BaLa2PtO5 [P4/mbm] by DFT-r2SCAN => density ρ 8.08 g cm⁻³, ΔE vs. competing phases -41 meV/atom, atomization energy per atom 6.21 eV atom⁻¹
Ca16Zr15VO48 [P-1] by r2SCAN0 => density ρ 4.66 g cm⁻³, ΔE vs. competing phases 7 meV/atom
cubic Ca2AlNbO6 [Fm-3m] by r2SCAN+rVV10 => density ρ 4.39 g cm⁻³, ΔE vs. competing phases 53 meV/atom, atomization energy per atom 6.50 eV atom⁻¹
tetragonal UNiB4 [I4/mmm] by DFT-r2SCAN => density ρ 9.44 g cm⁻³, ΔE vs. competing phases -24 meV/atom, atomization energy per atom 6.34 eV atom⁻¹, total DOS at the Fermi energy 0.49 per eV per atom
hexagonal Hf2ZnAl3 [P63/mmc] by DFT-r2SCAN => density ρ 8.29 g cm⁻³, ΔE vs. competing phases 20 meV/atom, atomization energy per atom 4.64 eV atom⁻¹, total DOS at the Fermi energy 0.45 per eV per atom
cubic MnFe14Ga [Pm-3m] by DFT-r2SCAN => density ρ 7.83 g cm⁻³, ΔE vs. competing phases 28 meV/atom, atomization energy per atom 4.47 eV atom⁻¹, total DOS at the Fermi energy 0.50 per eV per atom
Ho2Co2Ga [Immm] by DFT-r2SCAN => density ρ 9.39 g cm⁻³, ΔE vs. competing phases 31 meV/atom, total DOS at the Fermi energy 0.41 per eV per atom
monoclinic La2Ir2Be [C2/c] by DFT-r2SCAN => density ρ 10.67 g cm⁻³, ΔE vs. competing phases 58 meV/atom, atomization energy per atom 5.84 eV atom⁻¹, total DOS at the Fermi energy 0.55 per eV per atom